First-principles data

Within HSE, a nearest-neighbor Si$_{\mathrm{La}}$–N$_{\mathrm{O}}$ pair in A-lanthanum oxide (charge +3, spin 1/2, on the O site with 4 La at a mean 2.39 Å, about C1 symmetry, nucleus: La with 7 O at 2.30 to 2.86 Å, 3.63 Å from the atom with the most spin) (remark: the isotropic part lacks core polarization) is found to have an isotropic ¹³⁹La hyperfine coupling a of 8.10 MHz and an axial ¹³⁹La hyperfine coupling b (A∥ = a + 2b) of 3.36 MHz.